First-principles data

Crystal	Case	Functional	Remark	¹⁷O quadrupole coupling C_Q (eQV_zz/h) [MHz]
a-InGaZnO₄ obtained at a quenching rate of 3 K ps⁻¹	O atom (bonded to 2 In and 1 Zn at 1.94 to 2.10 Å) (the lower in coupling of 2 such), defect-free, quenched sample 3	r2SCAN with semicore states	such values missed their lab check; a learned potential made the glass	4.66